| Compound | Symmetry | Case | Method | Remark | Result |
|---|---|---|---|---|---|
| Ti3Ag | No. 223 | -2% biaxial strain in the (001) plane | HISS | - | density of states within about 0.2 eV of the Fermi level 0.653 states/eV per atom; energy relative to the unstrained cell 8.452 meV/atom; mean in-plane stress, positive in tension -4.845 GPa |
| W2SeS2Te | Cm | - | SCAN | doubtful: it includes the strain energy of another functional's geometry | energy of mixing from W2S3Te and W2Se3Te in the Imm2 structure 6.005 meV/atom |
| Ir3Au | No. 166 | +2% biaxial strain in the (0001) plane, other dimensions held | AM05 | - | density of states within about 0.2 eV of the Fermi level 0.986 states/eV per atom; mean Fermi velocity 4.903 10⁵ m/s |
| SrTiSb | No. 139 | on the lattice of SrScSb | HSE06 | - | lowest optical phonon at the zone centre (negative if imaginary) 67.64 cm⁻¹ |
| HfTi2SnC4 | P3m1 | - | RPA@r²SCAN | - | formation energy 0.0 eV per atom |
| AuNi2In | No. 119 | - | r2SCAN | - | resistivity at 300 K 8 μΩ cm |
| TiRu2P2 | No. 139 | - | LDA | - | formation energy -0.7 eV per atom |
| RbCdPO4 | No. 82 | - | PBEsol | doubtful | hole mass (harmonic mean over directions) 5.844 m_e |
| Rb2AgRhH6 | No. 164 | - | r2SCAN | - | volume 16 Å³ per atom |
| SrZn2SiAs | No. 107 | - | r2SCAN | - | volume 20 Å³ per atom |
| CaPtLi2 | No. 123 | - | optPBE-vdW | - | resistivity times mean free path, ρλ (in the basal plane) 27.81 10⁻¹⁶ Ω m²; resistivity times mean free path, ρλ (along c) 14.01 10⁻¹⁶ Ω m²; Poisson's ratio (Hill average) 0.275; longitudinal speed of sound in a polycrystal 3.524 km/s; transverse speed of sound in a polycrystal 1.962 km/s; elastic Debye temperature 240.9 K |
| Mg3Pt2Au | P4/mmm | - | HSE06 | - | lowest optical phonon at the zone centre (negative if imaginary) 59.96 cm⁻¹ |
| WSTe | R3m | - | rVV10 | without LO-TO splitting | highest zone-center phonon frequency 379 cm⁻¹ |
| Mg5NbO6 | No. 12 | - | r²SCAN+rVV10 | doubtful: a missing or small moment may come from starting with too little spin, or none | volume 10 Å³ per atom |
| Zr4PdAg | Cmmm | - | HISS+SOC | - | computed band gap 0.0 eV |
| HfTiNbSn | No. 99 | - | MACE-MPA-0 (machine-learned potential) | without LO-TO splitting | highest zone-center phonon frequency 222 cm⁻¹ |